Calculated properties

crystal & space group & case & functional & remark & result \\
\hline
cubic MgTiFe4 & F-43m & Mn-on-Ti substitution (Mn_Ti), 1 in 4 & r2SCAN+rVV10 & doubtful & electronic DOS in a window of about ±0.4 eV centered on the Fermi energy 0.807 states/eV per atom; spin polarisation of the electronic states near the Fermi level -44.72 %; cell spin magnetic moment 36.31 Bohr magnetons; maximum spin magnetic moment on a single atom 3.812 Bohr magnetons \\
rhombohedral ZrSHBr & R3m & - & rev-vdW-DF2 & - & volume per atom 18 Å3/atom \\
HfW2RuO8 & Cmm2 & (010) surface, 6.9 Å film & r2SCAN+rVV10 & - & surface formation energy 1.4 J m⁻² \\
tetragonal Pt5PdCu4(101) surface & P4/mmm & 10.8 Å film & r2SCAN+SOC & - & work function Φ 5.0 eV \\